Formula	System	Method	Remark	Result
reaction of the F⁻ anion with Si(OSiH$_3$)F$_2$–OSiH$_3$ (model compound for SiO$_2$) that cleaves the Si–O linkage in water	2 additional explicit water molecules, 1 M etchant, associative mechanism	r2SCAN-D4/SMD//B3LYP-D4	this method missed its lab check; no saddle was found, so a constrained structure stands in for it; in ωB97M-V/SMD it lies below a neighboring minimum, so is no barrier from that side	Gibbs energy of the first transition state relative to the separated reactants (Si-F forms, 25 °C) 26.3 kJ/mol
reaction Al(C$_2$H$_5$)$_3$Cl* → Al(C$_2$H$_5$)$_2$Cl* + C$_2$H$_5$* on Al/Cu-terminated θ-CuAl$_2$(101)	-	harmonic transition-state theory on optB88-vdW//rev-vdW-DF2	the same calculation in rev-vdW-DF2 missed its lab check on barriers; an earlier saddle may be higher; only an estimate, as no saddle converged	log10 of the forward rate constant in s⁻¹ (200 °C) 10.7; log10 of the forward rate constant in s⁻¹ (300 °C) 11.1; log10 of the forward rate constant in s⁻¹ (400 °C) 11.3; log10 of the backward rate constant in s⁻¹ (300 °C, per site at unit coverages) 4.3
trigonal LiNbO$_3$	silver-on-niobium substitution	HSE06	the carriers may be the host's own; a charge may not be stable	highest stable charge 6 e
amorphous indium zinc oxide with an atomic In:Zn ratio of 1:5	O atom (bonded to 1 In and 3 Zn; 3.21 Å from the defect) at an O vacancy (charge +2; the missing O was bonded to 4 Zn; nearest metals Zn at 1.7 Å, Zn at 2.4 Å, Zn at 2.7 Å, Zn at 2.9 Å and In at 3.1 Å)	r2SCAN	such values missed their lab check; a learned potential made the glass; includes a lasting rearrangement of the glass	quadrupole coupling C_Q of ¹⁷O 2.54 MHz; field-gradient asymmetry η 0.67